Simulation summary

| formula | case | functional | remark | result |
|---|---|---|---|---|
| gas-phase reaction Sb(OMe)3 + H2O → Sb(OH)(OMe)2 + MeOH | - | transition-state theory on PBE0-D3(BJ) | not checked against measurements; the barrier from the reactants' complex may be much higher | log10 of the pseudo-first-order rate constant in s⁻¹ at 100 Pa of co-reactant and 200 °C -1.7; log10 of the pseudo-first-order rate constant in s⁻¹ at 100 Pa of co-reactant and 300 °C -1.1; log10 of the pseudo-first-order rate constant in s⁻¹ at 100 Pa of co-reactant and 400 °C -0.6 |
| gas-phase reaction As(NHMe)3 → AsH(NHMe)2 + HN=CH2 | - | transition-state theory on ωB97M(2)//PBE0-D3(BJ) | not checked against measurements | log10[k∞(200 °C)/s⁻¹] -12.1; log10[k∞(300 °C)/s⁻¹] -7.7; log10[k∞(400 °C)/s⁻¹] -4.6 |
| methylated a-SiO2 (SiOCH model) with 2.8 Si-CH3 and 1.4 OH per nm² | reaction EtSH → SEt* + H* (by S-H scission, opening one of the surface's Si-O bonds; EtSH = ethanethiol), 10 Pa gas pressure, 1.45 nm² cell | transition-state theory on HSE06-D3(BJ)//r2SCAN+rVV10 | r2SCAN+rVV10 missed its lab check on sticking probabilities; one patch of a glass that a learned potential made; the slab may have a lower form | kB T² d ln k/dT for the reaction from the adsorbed state at 250 °C 1.45 eV; log10 of the first-order rate constant for reaction of the adsorbed species, in s⁻¹, at 250 °C -2.9; log10 of the backward rate constant (s⁻¹) at 250 °C 1.9; log10(forward TOF / s⁻¹) at 250 °C, without the back reaction -8.7 |
| w-Al0.75Sc0.25N:B with B at 8.33% of cation sites | cell and ions relaxed to zero stress, single Al32Sc12B4N48 SQS cell | r2SCAN+rVV10 | - | Al effective coordination number 3.9; mean bond length of aluminum atoms 1.897 Å; B effective coordination number 2.9; mean bond length of boron atoms 1.507 Å; Sc effective coordination number 4.0; mean bond length of scandium atoms 2.073 Å |
| gaseous In(NCO)3 | - | PBE0-D3(BJ) | - | dipole moment of the molecule, μ 0.01 D; E_HOMO -9.02 eV; computed HOMO-LUMO separation 6.46 eV; zero-point vibrational correction 103.7 kJ/mol; standard entropy S° at 298 K 448 J/(mol K); ω of the strongest IR band (harmonic) 2323 cm⁻¹ |
| 6.25% Si-substituted polar orthorhombic HfO2 (Pca21) with layer-by-layer dopant filling of adjacent cation planes normal to b | relaxed lattice, Hf30Si2O64 simulation cell | DFT-PBEsol | linear only in small fields | mean static dielectric constant at fixed strain 23.8; static dielectric constant along the long a axis at fixed strain 19.8; clamped static relative permittivity along b 25.5; static dielectric tensor component ε33 at fixed strain, with 3 along the polar axis c 26.1 |
| amorphous SiOₓ with x = 1.75 (modelled as Si40O70) | reaction Si-O + HF → Si-F + H-O of one molecule with one Si-O bond, at one 1.63 Å bond picked for a low product, with the attacked Si bonded to 4 O, and the leaving O to 2 Si at an angle of 139° to the bond | r2SCAN+rVV10 | barely checked against measurements; the glass is a bond-switching model; probably about 0.2 eV too low, to judge by coupled cluster on molecules | TS energy (relative to the isolated molecule and bare glass) 0.73 eV; activation energy Ea from the lowest-energy pre-reaction state at the bond 1.20 eV |
| O vacancy occupied by two H in amorphous In-Ga-Zn oxide with In:Ga:Zn = 2:1:1 | - | HSE06 (relaxed in HSE06) | a learned potential made the glass; not checked against measurements | std. dev. of the lowest single-hop energy barrier over sites, H migration among metal sites, charge state 0 0.23 eV; site-to-site variation (1σ) in the lowest single-hop activation barrier for 2 metal–H → metal–H + hydroxyl with net charge 0 0.47 eV |
| CH3OH adsorbed on Ru(10-15) precovered with 1.8 PhEt per nm² | 1.69 nm² cell, PhEt: ethylbenzene | optB88-vdW//rev-vdW-DF2 | the same calculation in rev-vdW-DF2 missed its lab check on clean surfaces; the clean surface's cell may differ in width | coverage-induced change in adsorption energy from the clean surface (positive if weaker) 0.33 eV |
| the reaction CH3Br* → CH3* + Br* on Si-terminated Mo3Si(110) | - | RPBE//rev-vdW-DF2 | not checked against measurements | ΔE of reaction with adsorbates at infinite separation -1.21 eV |
| an isolated pair of neutral N and Sc atoms | lowest electronic state found, classical scattering by the repulsive part of the potential, by centre-of-mass energy | scalar-relativistic LDA | not checked against measurements | σm at 100 eV 1.93 Å² |
| reaction Ir(Cp)* → Ir* + (Cp)* on Al/Ir-terminated IrAl(110) | - | rev-vdW-DF2 | this method missed its lab check; DFT didn't follow the whole path | barrier height from the adsorbed reactant to the transition state 1.54 eV |